Computed values

Calculations on interstitial hydrogen in amorphous indium gallium zinc oxide (In:Ga:Zn = 1:3:6) (154-atom sample no. 1) with HSE06 (relaxed in HSE06) + transition-state theory with r2SCAN prefactors (remark: a learned potential made the glass; the activation energy is too high, to judge by measurements) yield a log10 D (cm²/s) at 100 °C, E$_{F}$ at the CBM, with trapping in charge state -1 of -16.5, a log10 D (cm²/s) at 200 °C, E$_{F}$ at the CBM, with trapping in charge state -1 of -13.3, a log10 D (cm²/s) at 300 °C, E$_{F}$ at the CBM, with trapping in charge state -1 of -11.3 and a log10 D (cm²/s) at 400 °C, E$_{F}$ at the CBM, with trapping in charge state -1 of -9.8.
With HSE06 (relaxed in HSE06) + transition-state theory with r2SCAN prefactors, we obtain for interstitial H in amorphous Sn-Zn oxide (Sn:Zn = 1:2) (154-atom sample no. 3) (remark: a learned potential made the glass; the activation energy is too high, to judge by measurements on In-Ga-Zn oxides) a log10 D (cm²/s) at 100 °C, E$_{F}$ at the CBM, with trapping in charge state -1 of -17.3, a log10 D (cm²/s) at 200 °C, E$_{F}$ at the CBM, with trapping in charge state -1 of -13.9, a log10 D (cm²/s) at 300 °C, E$_{F}$ at the CBM, with trapping in charge state -1 of -11.8 and a log10 D (cm²/s) at 400 °C, E$_{F}$ at the CBM, with trapping in charge state -1 of -10.2.
Calculations on an O vacancy in amorphous InGaZnO4 (cooled at 270 K/ps) (168-atom sample no. 8) with HSE06 (relaxed in HSE06) + transition-state theory with r2SCAN prefactors (remark: a learned potential made the glass; not checked against measurements; corrected for the glass's own relaxation) yield a log10 D (cm²/s) at 100 °C, E$_{F}$ at the CBM, with trapping in charge state 0 of -18.3, a log10 D (cm²/s) at 200 °C, E$_{F}$ at the CBM, with trapping in charge state 0 of -14.6, a log10 D (cm²/s) at 300 °C, E$_{F}$ at the CBM, with trapping in charge state 0 of -12.3 and a log10 D (cm²/s) at 400 °C, E$_{F}$ at the CBM, with trapping in charge state 0 of -10.7.
With DD-PBE0 + transition-state theory with r2SCAN prefactors, we obtain for an O vacancy in amorphous In-Ga oxide (In:Ga = 3:1) (180-atom sample no. 3) (remark: a learned potential made the glass; not checked against measurements) a log10 D (cm²/s) at 100 °C, E$_{F}$ at the CBM, with trapping in charge state 0 of -18.5.
With HISS + transition-state theory with r2SCAN prefactors, we obtain for interstitial hydrogen in amorphous indium gallium zinc oxide (In:Ga:Zn = 1:1:4) (mean over samples) (remark: a learned potential made the glass; the activation energy is too high, to judge by measurements) a lg(D / cm² s⁻¹) at 100 °C for q = +1 of -18.4 and a lg(D / cm² s⁻¹) at 200 °C for q = +1 of -14.8.
Calculations on interstitial H in amorphous In-W oxide (In:W = 14:1) (mean over samples) with r2SCAN + transition-state theory (remark: a learned potential made the glass; the activation energy is too high, to judge by measurements on In-Ga-Zn oxides) yield a lg(D / cm² s⁻¹) at 100 °C for q = +1 of -18.2, a lg(D / cm² s⁻¹) at 200 °C for q = +1 of -14.8, a lg(D / cm² s⁻¹) at 300 °C for q = +1 of -12.5 and a lg(D / cm² s⁻¹) at 400 °C for q = +1 of -10.9.
With DD-PBE0 + transition-state theory with r2SCAN prefactors, we obtain for interstitial hydrogen in amorphous indium gallium zinc oxide (In:Ga:Zn = 2:1:2) (161-atom sample no. 7) (remark: a learned potential made the glass; the activation energy is too high, to judge by measurements) a lg(D / cm² s⁻¹) at 100 °C for q = +1 of -18.5, a lg(D / cm² s⁻¹) at 200 °C for q = +1 of -14.7, a lg(D / cm² s⁻¹) at 300 °C for q = +1 of -12.3 and a lg(D / cm² s⁻¹) at 400 °C for q = +1 of -10.6.